formula  symmetry  case  functional  energy of filled surface states above the top of the valence band [eV]  scalar surface stress ½ Tr f (positive if tensile) [N/m]
monoclinic Zr(AsO4)F  C2/m, monoclinic  (1 1 0)-oriented surface, F termination above O  r2SCAN  0.16  0.2
orthorhombic MgInBr3  Pnma, orthorhombic  (1 0 1)-oriented surface, Br termination above In  r²SCAN+rVV10  0.13  0.2
orthorhombic MnSiO3  Pbcn, orthorhombic  (0 0 1)-oriented surface, O termination above SiO  r²SCAN+U  0.39  0.7
Zn2SiO4 phase II  -  (1 1 0)-oriented surface, O termination above O and Zn  r2SCAN  0.78  -1.1